DFT results

Si3Ge:Tl (P-4m2, [Tl] = 3.8×10²⁰ cm⁻³, 3.12% of Ge sites), ordered alloy, periodic array of neutral dopants, at the undoped r2SCAN lattice, no spin-orbit coupling by DFT-r2SCAN (remark: not checked against measurements) → VBM shift upon doping, with host-core alignment 0.159 eV, spectral weight retained by the valence band edge 78 %, Tl share of the VB edge 7.8 %, energy shift of the bottom of the conduction band on doping, with the cores of the host atoms lined up 0.016 eV, spectral weight retained by the conduction band edge 99 %, proportion of the CBM wavefunction residing on Tl 1.2 %